DFT results

Within RPBE, In at the Σ3 (112)[1-10] symmetric tilt grain boundary in fcc Cu (one solute atom per 0.63 nm²) (remark: the same calculation in r2SCAN missed its lab check) is found to have a min E_seg vs. substitutional solute in bulk Cu (E_seg < 0: segregation favored) of -0.32 eV.